Simulation summary

According to DD-RSH-CAM, Zn on Se's site in ZnBeSe2 in I-42d has a (2+/1+) thermodynamic transition level above the valence band edge of 1.95 eV, a (2+/1+) thermodynamic transition level below the conduction band edge of 2.09 eV, a (1+/0) thermodynamic transition level above the valence band edge of 2.36 eV, a (1+/0) thermodynamic transition level below the conduction band edge of 1.68 eV, a (0/1-) thermodynamic transition level above the valence band edge of 2.90 eV and a (0/1-) thermodynamic transition level below the conduction band edge of 1.14 eV.